DFT results

Within DFT-r2SCAN, interstitial H near the interface of SiO2 on 4H-SiC(1-100) (5.6 Å into the amorphous SiO2 from interface 2, bonded to 1 O at charge +1, bonded to 1 Si at charge -1) (remark: one site in one model; shallow levels aren't counted) is found to have a stable charge with the Fermi level at the VBM of 4H-SiC of 1 e and a stable charge with the Fermi level at the CBM of 4H-SiC of -1 e.